When Sr2SmCu2TaO8 (P4/mmm) is calculated with HSE (remark: 4f levels left out), the computed energy gap is 2.87 eV.

We ran r²SCAN shifted to the HSE06 gap on C1 N2 O1 Sn2 (Pccn, no. 56) and found that its refractive index along the a axis at 589 nm is 2.48, its refractive index n along [010] at λ = 589 nm is 2.87 and its index of refraction along c at a wavelength of 589 nm is 2.48.

When the barium magnesium niobium oxide Ba2MgNbO6 (Fm-3m, no. 225) is calculated with HSE, the size of the largest magnetic moment inside any oxygen atomic sphere is 0.18 μ_B.

When AuIn intermetallic (Cmcm, no. 63) is calculated with r²SCAN, the nearest-neighbour Au–In distance is 2.80 angstrom.

We ran r²SCAN on SrNi3Ge2 (P63/mmc) and found that its average net Bader charge per Sr atom is 1.37 e, its average net Bader charge per Ni atom is -0.22 e and its average net Bader charge per Ge atom is -0.35 e.

We ran r²SCAN on Ca5Pt intermetallic (C2/m, no. 12) and found that its net spin moment is 0.01 Bohr magnetons per atom.

We ran r²SCAN+rVV10 on the lanthanum manganese antimonide La4Mn3Sb8 (I-42m, no. 121) and found that its nearest-neighbour Mn–Sb distance is 2.74 angstrom, its closest Sb–Sb contact distance is 3.11 angstrom and its nearest-neighbour La–Sb distance is 3.33 angstrom.

When GeV2O4F2 (Pnma) is calculated with r²SCAN+U, the average net Bader charge per Ge atom is 2.50 e, the average net Bader charge per V atom is 2.05 e, the average net Bader charge per O atom is -1.27 e and the average net Bader charge per F atom is -0.75 e.